DFT results

crystal; case; theory; remark; E(singlet) − E(triplet) [eV]
gaseous TiCl(OMe); name: chloro(methoxo)titanium; ωB97M-V//ωB97X-D3(BJ); the singlet is spin-contaminated, so the true gap is probably about twice this; 0.32
gaseous Ni(MeCp)⁻; triplet, anion of: (methylcyclopentadienyl)nickel; ωB97M-V//ωB97X-D3(BJ); "the singlet is spin-contaminated, so the true gap is probably about twice this; a ground state's spin is unsure"; 0.07